According to SOGGA11, a Ge-on-In substitution (site 1 of 2) in Zr5AgIn4 [P4/mmm] (substituted fraction x = 1/16) (remark: doubtful: it includes the strain energy of another functional's geometry) has a substitution energy E_sub of -0.3 eV.
According to PET-OMat-S (machine-learned potential), a Fe-on-Co substitution (8-fold site) in Co5Si3 [P6_3/mcm] (substituted fraction x = 1/20) has a substitution energy E_sub of 0.2 eV.
At the PET-OMat-S (machine-learned potential) level, a Ga-on-Pt substitution in MnCo3PtNi3 [Pmm2] (substituted fraction x = 1/4) shows a substitution energy E_sub of -0.4 eV.
At the r²SCAN+SOC level, a Ga-on-Al substitution in Heusler TiCu2Al (substituted fraction x = 1/8) shows a substitution energy E_sub of 0.3 eV.